We ran r2SCAN+rVV10 on La3BiO7 in No. 63 and found that its formation energy per atom is -2.98 eV per atom. We ran HSE06 with spin-orbit coupling where it matters, at 300 K on delafossite copper indium oxide in No. 166 and found that its density of states effective mass for electrons mde with the HSE06 hybrid functional is 0.46 m0.